Simulation summary

Task: estimate the r²SCAN result for an Er-on-Sc substitution in ScAl7N8 (space group Cm) (ordered alloy).
Answer: dNN(Er–N) at q = +1 2.11 angstrom and magnitude of the Er displacement from its lattice site for defect charge +1 0.13 angstrom